First-principles data

According to r2SCAN+rVV10+SOC, C₄H₁₀F₄SiS₂ (space group No. 14) (with the lattice vectors of C₄H₁₀F₄GeS₂) has a mean electron effective mass of 1.29 m_e.
According to AM05, CaGa2Se2Te2 (space group Cccm) (+3.6% biaxial strain in the (001) plane) has a mean electron effective mass of 0.37 m_e.
At the LDA level, PbCdSe₂ (space group No. 122) shows a mean electron effective mass of 0.45 m_e.
According to r2SCAN, 2H-InAgO2 (space group P63/mmc) has a mean electron effective mass of 0.32 m_e.
At the PBEsol level, Cd₅OTe₄ (space group No. 119) ([001] axis strained by -3.6%, remaining dimensions unchanged) shows a mean electron effective mass of 0.05 m_e.
At the PBEsol level, Li₉NSe₃ (space group No. 221) shows a mean electron effective mass of 0.34 m_e.
At the LDA level, ZrSn2O6 (space group P-31m) shows a mean electron effective mass of 0.38 m_e.
At the PBEsol level, InAl₅Sb₆ (space group No. 6) ((001)-plane biaxial strain: +0.5%) (remark: doubtful: the result may have an error that comes from the set-up or the analysis) shows a mean electron effective mass of 0.15 m_e.
According to r2SCAN, Co₂Ti₃O₈ (space group No. 12) (remark: doubtful) has a mean electron effective mass of 2.22 m_e.
According to vdW-DF, Rb₂ZrClBr₅ (space group No. 107) (remark: doubtful) has a mean electron effective mass of 1.97 m_e.
At the r2SCAN level, CsSrP (space group No. 129) shows a mean electron effective mass of 0.28 m_e.
At the r2SCAN level, Sr₅Bi₂OS (space group No. 123) shows a mean electron effective mass of 0.26 m_e.
At the rVV10 level, C₆H₁₂N₃OP (space group No. 160) (at a pressure of 2 GPa) shows a mean electron effective mass of 0.98 m_e.
At the HSE06+D3 level, C₂H₆N₁₀S₂ (space group No. 2) (remark: doubtful: two programs disagree under rVV10) shows a mean electron effective mass of 2.63 m_e.
According to PBEsol+D3(BJ), C₆H₂B₂Cl₂Se₄ (space group No. 2) (at a pressure of 2 GPa) has a mean electron effective mass of 1.31 m_e.
According to mTASK, Bi₂SSe₂ (space group No. 12) (at a pressure of 0.5 GPa) has a mean electron effective mass of 0.32 m_e.